Calculated properties

Crystal  Symmetry  Theory  Result
C7H5Br2NS  P21/c  r²SCAN+rVV10  electrons per atom (filled shells, C 2p) 2.7; band centre from the valence band top (filled shells, C 2p) -5.24 eV; electrons per atom (filled shells, H 1s) 0.6; band centre from the valence band top (filled shells, H 1s) -6.39 eV; electrons per atom (filled shells, N 2p) 3.6; band centre from the valence band top (filled shells, N 2p) -6.60 eV
orthorhombic IrLaSn  Pnma  r²SCAN  electrons per atom (filled shells, La 5d) 2.2; band centre from the Fermi level (filled shells, La 5d) -2.65 eV; electrons per atom (filled shells, La 4f) 0.2; band centre from the Fermi level (filled shells, La 4f) -1.88 eV; electrons per atom (filled shells, Ir 5d) 8.1; band centre from the Fermi level (filled shells, Ir 5d) -2.51 eV
orthorhombic F₆OSn₄  P2₁2₁2₁  r²SCAN  electrons per atom (filled shells, F 2p) 5.6; band centre from the valence band top (filled shells, F 2p) -4.38 eV
cubic BRh₆Y₂  Fm3̄m  r²SCAN  electrons per atom (filled shells, Y 4d) 2.1; band centre from the Fermi level (filled shells, Y 4d) -2.54 eV; electrons per atom (filled shells, Rh 4d) 8.2; band centre from the Fermi level (filled shells, Rh 4d) -2.42 eV; electrons per atom (filled shells, B 2p) 2.4; band centre from the Fermi level (filled shells, B 2p) -4.44 eV
monoclinic Au₈Cu₃Ga₂  P2/m  r²SCAN  electrons per atom (filled shells, Cu 3d) 9.8; band centre from the Fermi level (filled shells, Cu 3d) -2.54 eV; electrons per atom (filled shells, Au 5d) 9.7; band centre from the Fermi level (filled shells, Au 5d) -4.79 eV; electrons per atom (filled shells, Ga 4s) 1.4; band centre from the Fermi level (filled shells, Ga 4s) -6.84 eV
monoclinic Ba₃Ge₃Pt  C2/m  r²SCAN  electrons per atom (filled shells, Ba 5p) 6.0; band centre from the Fermi level (filled shells, Ba 5p) -13.86 eV; electrons per atom (filled shells, Pt 5d) 9.1; band centre from the Fermi level (filled shells, Pt 5d) -3.26 eV; electrons per atom (filled shells, Ge 4s) 1.6; band centre from the Fermi level (filled shells, Ge 4s) -8.06 eV
monoclinic AlAs₂LiO₇  C2  r²SCAN  electrons per atom (filled shells, Al 3p) 0.7; band centre from the valence band top (filled shells, Al 3p) -4.55 eV; electrons per atom (filled shells, As 4s) 0.5; band centre from the valence band top (filled shells, As 4s) -8.93 eV; electrons per atom (filled shells, As 4p) 1.2; band centre from the valence band top (filled shells, As 4p) -4.97 eV
La2Au4ZnSn  P-3m1  r²SCAN  electrons per atom (filled shells, La 5d) 2.3; band centre from the Fermi level (filled shells, La 5d) -2.75 eV; electrons per atom (filled shells, La 4f) 0.2; band centre from the Fermi level (filled shells, La 4f) -2.40 eV; electrons per atom (filled shells, Au 5d) 9.6; band centre from the Fermi level (filled shells, Au 5d) -4.74 eV
trigonal K₃NpO₉U₂  P3̄m1  r²SCAN+U  electrons per atom (filled shells, K 3p) 6.0; band centre from the valence band top (filled shells, K 3p) -12.92 eV; electrons per atom (filled shells, U 6d) 1.6; band centre from the valence band top (filled shells, U 6d) -3.86 eV; electrons per atom (filled shells, U 5f) 2.6; band centre from the valence band top (filled shells, U 5f) -1.62 eV
rhombohedral Au₃IK₄  R3̄m  r²SCAN  electrons per atom (filled shells, K 3p) 6.0; band centre from the valence band top (filled shells, K 3p) -14.32 eV; electrons per atom (filled shells, Au 5d) 9.9; band centre from the valence band top (filled shells, Au 5d) -2.61 eV; electrons per atom (filled shells, I 5p) 5.7; band centre from the valence band top (filled shells, I 5p) -3.04 eV
monoclinic Ag₂Ba₂CaCuF₁₄  C2/c  r²SCAN+U  electrons per atom (filled shells, Ag 4d) 8.9; band centre from the valence band top (filled shells, Ag 4d) -3.66 eV; electrons per atom (filled shells, Ba 5p) 6.0; band centre from the valence band top (filled shells, Ba 5p) -9.54 eV; electrons per atom (filled shells, Cu 3d) 9.1; band centre from the valence band top (filled shells, Cu 3d) -2.57 eV
tetragonal Ba₃MnO₁₅Ta₄  P4/mbm  r²SCAN+U  electrons per atom (filled shells, O 2p) 5.0; band centre from the valence band top (filled shells, O 2p) -3.01 eV
triclinic O₇P₂VZn  P1̄  r²SCAN+U  electrons per atom (filled shells, O 2p) 4.9; band centre from the valence band top (filled shells, O 2p) -6.02 eV
tetragonal AlAu₂InLi₂Sc₂  P4̄m2  r²SCAN  electrons per atom (filled shells, Sc 3d) 2.0; band centre from the valence band top (filled shells, Sc 3d) -2.00 eV; electrons per atom (filled shells, Au 5d) 9.5; band centre from the valence band top (filled shells, Au 5d) -5.46 eV; electrons per atom (filled shells, In 5s) 1.2; band centre from the valence band top (filled shells, In 5s) -6.21 eV
C10H8MnO6  C2/c  r²SCAN+rVV10  electrons per atom (filled shells, Mn 3d) 5.2; band centre from the valence band top (filled shells, Mn 3d) -1.58 eV; electrons per atom (filled shells, H 1s) 0.6; band centre from the valence band top (filled shells, H 1s) -6.18 eV; electrons per atom (filled shells, C 2p) 2.4; band centre from the valence band top (filled shells, C 2p) -6.08 eV
tetragonal Ge₄Ni  P4/mmm  r²SCAN+rVV10  electrons per atom (filled shells, Ni 3d) 8.8; band centre from the Fermi level (filled shells, Ni 3d) -2.85 eV; electrons per atom (filled shells, Ge 4s) 1.5; band centre from the Fermi level (filled shells, Ge 4s) -8.79 eV; electrons per atom (filled shells, Ge 4p) 2.6; band centre from the Fermi level (filled shells, Ge 4p) -4.33 eV